Compound & Symmetry & Functional & Result \\
\hline
PdRuSn2Sr & P4/nmm, tetragonal & r²SCAN & interband contribution to ε_2 at 3 eV 7.2; interband contribution to ε_2 at 5 eV 7.6 \\
YZn2Sn & P4/mmm & r²SCAN & interband contribution to ε_2 at 3 eV 11; interband contribution to ε_2 at 5 eV 7.8 \\
GaNi2V & I4/mmm, tetragonal & r²SCAN & interband contribution to ε_2 at 3 eV 22; interband contribution to ε_2 at 5 eV 7.4 \\
La2RhIn3 & Pmm2 & r²SCAN & interband contribution to ε_2 at 3 eV 13; interband contribution to ε_2 at 5 eV 6.9 \\
Ag8Mg & I4/mmm, tetragonal & r²SCAN & interband contribution to ε_2 at 3 eV 1.3; interband contribution to ε_2 at 5 eV 3.9 \\
La3Rh4Si4 & I-43m & r²SCAN & interband contribution to ε_2 at 3 eV 13; interband contribution to ε_2 at 5 eV 8.5 \\
FORu & P21/c, monoclinic & r²SCAN & interband contribution to ε_2 at 0.5 eV 46; interband contribution to ε_2 at 0.75 eV 21; interband contribution to ε_2 at 1 eV 14; interband contribution to ε_2 at 1.25 eV 13; interband contribution to ε_2 at 1.5 eV 9.5; interband contribution to ε_2 at 2 eV 7.5 \\
CaAl2Si2 & P63/mmc & r²SCAN & interband contribution to ε_2 at 0.5 eV 0.52; interband contribution to ε_2 at 0.75 eV 0.87; interband contribution to ε_2 at 1 eV 1.1; interband contribution to ε_2 at 1.25 eV 4.9; interband contribution to ε_2 at 1.5 eV 8.1; interband contribution to ε_2 at 2 eV 7.7 \\
C2TaV & R-3m, rhombohedral & r²SCAN & interband contribution to ε_2 at 3 eV 13; interband contribution to ε_2 at 5 eV 12 \\
Mo2W & Cmcm, orthorhombic & r²SCAN & interband contribution to ε_2 at 0.5 eV 20; interband contribution to ε_2 at 0.75 eV 22; interband contribution to ε_2 at 1 eV 21; interband contribution to ε_2 at 1.25 eV 18; interband contribution to ε_2 at 1.5 eV 21; interband contribution to ε_2 at 2 eV 29 \\
Sc3Se2S & Immm & r²SCAN & interband contribution to ε_2 at 3 eV 1.2; interband contribution to ε_2 at 5 eV 7.2 \\
Ag2In3Sn4 & C2/m, monoclinic & r²SCAN & interband contribution to ε_2 at 3 eV 8.9; interband contribution to ε_2 at 5 eV 2.6 \\
NiZn2Zr & Pmmn, orthorhombic & r²SCAN & interband contribution to ε_2 at 0.5 eV 94; interband contribution to ε_2 at 0.75 eV 65; interband contribution to ε_2 at 1 eV 41; interband contribution to ε_2 at 1.25 eV 27; interband contribution to ε_2 at 1.5 eV 19; interband contribution to ε_2 at 2 eV 15 \\
Hg3Se4Zn & I-42m, tetragonal & r2SCAN+rVV10 & interband contribution to ε_2 at 3 eV 7.6; interband contribution to ε_2 at 5 eV 6.8 \\
niobium digermanide (NbGe2) & I4/mmm, tetragonal & r²SCAN & interband contribution to ε_2 at 0.5 eV 13; interband contribution to ε_2 at 0.75 eV 20; interband contribution to ε_2 at 1 eV 23; interband contribution to ε_2 at 1.25 eV 33; interband contribution to ε_2 at 1.5 eV 34; interband contribution to ε_2 at 2 eV 23 \\
Fe2GaPt & P4/mmm, tetragonal & r²SCAN & interband contribution to ε_2 at 3 eV 13; interband contribution to ε_2 at 5 eV 11 \\
CuSi & Immm & r²SCAN & interband contribution to ε_2 at 0.5 eV 27; interband contribution to ε_2 at 0.75 eV 40; interband contribution to ε_2 at 1 eV 36; interband contribution to ε_2 at 1.25 eV 26; interband contribution to ε_2 at 1.5 eV 20; interband contribution to ε_2 at 2 eV 18 \\
Mo2PdTa3 & P4/mmm, tetragonal & r²SCAN & interband contribution to ε_2 at 3 eV 18; interband contribution to ε_2 at 5 eV 15 \\
Pd2Pt5Zr & I4/mmm, tetragonal & r²SCAN & interband contribution to ε_2 at 3 eV 16; interband contribution to ε_2 at 5 eV 7.7 \\
BaCuPt & P-6m2, hexagonal & r²SCAN & interband contribution to ε_2 at 3 eV 12; interband contribution to ε_2 at 5 eV 5.8 \\
Ir2Mg2Sn & Immm, orthorhombic & r²SCAN & interband contribution to ε_2 at 0.5 eV 36; interband contribution to ε_2 at 0.75 eV 24; interband contribution to ε_2 at 1 eV 16; interband contribution to ε_2 at 1.25 eV 14; interband contribution to ε_2 at 1.5 eV 15; interband contribution to ε_2 at 2 eV 15 \\
BaGe2LaRu2 & P4mm, tetragonal & r²SCAN & interband contribution to ε_2 at 3 eV 15; interband contribution to ε_2 at 5 eV 7.2 \\
FeIrP & F-43m & r²SCAN & interband contribution to ε_2 at 0.5 eV 67; interband contribution to ε_2 at 0.75 eV 74; interband contribution to ε_2 at 1 eV 43; interband contribution to ε_2 at 1.25 eV 28; interband contribution to ε_2 at 1.5 eV 35; interband contribution to ε_2 at 2 eV 24 \\
CuInNi2 & Pmmn, orthorhombic & r²SCAN & interband contribution to ε_2 at 0.5 eV 31; interband contribution to ε_2 at 0.75 eV 29; interband contribution to ε_2 at 1 eV 23; interband contribution to ε_2 at 1.25 eV 20; interband contribution to ε_2 at 1.5 eV 19; interband contribution to ε_2 at 2 eV 16 \\
Ti3VN4 & Pm-3m & r²SCAN & interband contribution to ε_2 at 3 eV 3.5; interband contribution to ε_2 at 5 eV 7.6 \\
FrZnBi & P-6m2 & r2SCAN+rVV10 & interband contribution to ε_2 at 0.5 eV 9.8; interband contribution to ε_2 at 0.75 eV 6.4; interband contribution to ε_2 at 1 eV 4.8; interband contribution to ε_2 at 1.25 eV 4.1; interband contribution to ε_2 at 1.5 eV 3.9; interband contribution to ε_2 at 2 eV 11 \\
Ge2N2Sr3 & P21/m, monoclinic & r²SCAN & interband contribution to ε_2 at 3 eV 6.1; interband contribution to ε_2 at 5 eV 5.3 \\
Ag6Ga8Mg & R-3, rhombohedral & r²SCAN & interband contribution to ε_2 at 0.5 eV 144; interband contribution to ε_2 at 0.75 eV 82; interband contribution to ε_2 at 1 eV 67; interband contribution to ε_2 at 1.25 eV 46; interband contribution to ε_2 at 1.5 eV 37; interband contribution to ε_2 at 2 eV 27 \\
Al12NiSc4 & Im-3m, cubic & r²SCAN & interband contribution to ε_2 at 0.5 eV 75; interband contribution to ε_2 at 0.75 eV 64; interband contribution to ε_2 at 1 eV 37; interband contribution to ε_2 at 1.25 eV 28; interband contribution to ε_2 at 1.5 eV 31; interband contribution to ε_2 at 2 eV 28 \\
BaIrIn6 & P4/mmm & r²SCAN & interband contribution to ε_2 at 3 eV 12; interband contribution to ε_2 at 5 eV 6.0 \\
Au2SbTe & R3m, rhombohedral & r²SCAN & interband contribution to ε_2 at 3 eV 9.5; interband contribution to ε_2 at 5 eV 3.7 \\
AlCu2GaSr & Imm2, orthorhombic & r²SCAN & interband contribution to ε_2 at 0.5 eV 23; interband contribution to ε_2 at 0.75 eV 39; interband contribution to ε_2 at 1 eV 29; interband contribution to ε_2 at 1.25 eV 25; interband contribution to ε_2 at 1.5 eV 29; interband contribution to ε_2 at 2 eV 22 \\